gaseous Ir(hfac)(CO), name: carbonyl(hexafluoroacetylacetonato)iridium / G0W0@ωB97X-D3(BJ)//ωB97X-D3(BJ) (remark: not checked against measurements) / negative of the energy of occupied level 1 relative to vacuum, counted from the highest, degenerate levels grouped 8.4 eV / negative of the energy of occupied level 2 relative to vacuum, counted from the highest, degenerate levels grouped 8.7 eV / negative of the energy of occupied level 3 relative to vacuum, counted from the highest, degenerate levels grouped 9.2 eV / negative of the energy of occupied level 4 relative to vacuum, counted from the highest, degenerate levels grouped 9.9 eV / negative of the energy of occupied level 5 relative to vacuum, counted from the highest, degenerate levels grouped 10.7 eV / negative of the energy of occupied level 6 relative to vacuum, counted from the highest, degenerate levels grouped 12.2 eV
Ga DB (As_2O back-bonded) near Al₂O₃/In₀.₅Ga₀.₅As(001) with cation termination, 0.5 Å into the In0.5Ga0.5As from interface 2, the lower cation-terminated (001) face of In0.5Ga0.5As against Al2O3, total charge 0, reaction: Ga-Cl + H2O → Ga-OH + HCl / RPBE (remark: one path at one site in one model; not checked against measurements) / activation barrier in the forward direction 1.76 eV / activation energy of the reverse reaction 0.03 eV / reaction energy (negative = exothermic) 1.73 eV
cleavage of the Si–O bond in the Ga silicate model cluster Si(OH)₃-OGa(OH)₂(H₂O) by aqueous HF₂⁻, 3 further explicit waters, etchant at 1 mol/L, associative path / ωB97M-V/SMD//B3LYP-D4 (remark: this method missed its lab check; includes the metal's uptake of water; the metal may hold too few waters; forms with a further bridge, which can be much lower, were left out) / E_elec(RC) rel. to isolated reactants -108.9 kJ mol⁻¹
monoclinic HfO2 in P21/c, S on O's site next to Zr on Hf's site, charge -1, spin 1/2, on the O site with 3 Hf at a mean 2.08 Å, about C1 symmetry, nucleus: Hf with 7 O at 2.05 to 2.27 Å, 3.16 Å from the atom with the most spin / HSE06 (remark: hardly checked against measurements for such a metal; the isotropic part lacks core polarization) / Hf-177 isotropic HFCC -14.5 MHz / ¹⁷⁷Hf anisotropic hyperfine parameter b (A∥ = a + 2b) 3.48 MHz
fluorinated bixbyite In2O3(111), with 10.1 F per nm², recoil ejection of O from the surface, kick along the outward normal to the O atom, which has 3 O-In bonds to the surface and lies 1.27 Å below the highest atom, 1.78 nm² cell at 0 K / r²SCAN (remark: not checked against measurements) / unrelaxed binding energy of O (cost of removal as a neutral atom, all atoms fixed) 6.49 eV
a free-standing (101) film of 8 cation layers cut from polar orthorhombic (Pca21) Hf0.5Zr0.5O2, polar axis c, Hf and Zr in alternate planes, with 1 HF taken up on each face per 37 Å² cell / HSE06 on r²SCAN+rVV10 geometries (remark: not checked against measurements; it may have no barrier to the lower form; sensitive to the arrangement of H; only metastable; the k-mesh can miss a band edge) / surface ionization energy at the positive end of the polarization 6.63 eV / IE of the P⁻ face 9.01 eV / electron affinity (positive polarization face) 2.20 eV / EA (negative polar face) 4.58 eV / theoretical VBM–CBM gap (counting any surface states) 4.42 eV
β-Ga2O3 in C2/m, Si on O's site, threefold (two tetrahedral Ga neighbors) O site, neutral, Si relaxed off the site, 1e20 defects/cm³, 300 K, relaxation-time approximation / r²SCAN + T-matrix and Boltzmann transport (remark: this method missed its lab check) / frequency below which phonons carry 50% of the heat 2.0 THz / Λph at 50% cumulative κph 96 nm
a single Ta adatom on bare α-Al2O3(0001) / GGA-PBEsol (remark: the same calculation in r2SCAN+rVV10 missed its lab check on metal adatoms) / E_ads (vs. isolated atom, negative = bound) -4.061 eV